{"compound": "isolated H₂O molecule on an unsupported h-BN monolayer containing a 13-atom pore (three rings around one B) with one H on each of the 9 rim atoms", "method": "RPBE-D3(0) on r²SCAN+rVV10 geometries", "remark": "r2SCAN+rVV10 missed its lab check on the few such cases measured; partly strain, at r2SCAN+rVV10's lattice constant; this method shows no barrier at that structure", "penetration barrier relative to the physisorption minimum [eV]": -0.001}